Simulation summary

the reaction Me-amd* → CH3NC(CH3)NCH2* + H* on Ru(10-11) (Me-amd: N,N'-dimethylacetamidinate) was studied in harmonic transition-state theory on rev-vdW-DF2 (remark: this method missed its lab check on barriers), where its log10 of the forward rate constant in s⁻¹ at 200 °C equals 7.1, its log10 of the forward rate constant in s⁻¹ at 300 °C equals 8.1, its log10 of the forward rate constant in s⁻¹ at 400 °C equals 8.8 and its log10 of the backward rate constant in site⁻¹ s⁻¹ at 300 °C and unit coverages equals 2.9.

the reaction HCOOH* → HCO* + OH* on Mo(110) precovered with 1.7 PhEt per nm² (1.75 nm² cell, PhEt: ethylbenzene) was studied in harmonic transition-state theory on rev-vdW-DF2 (remark: this method missed its lab check on clean surfaces' barriers; the search may have missed a lower arrangement of the layer), where its log10 of the forward rate constant in s⁻¹ at 200 °C equals 9.8, its log10 of the forward rate constant in s⁻¹ at 300 °C equals 10.5, its log10 of the forward rate constant in s⁻¹ at 400 °C equals 11.0 and its log10 of the backward rate constant in site⁻¹ s⁻¹ at 300 °C and unit coverages equals -2.1.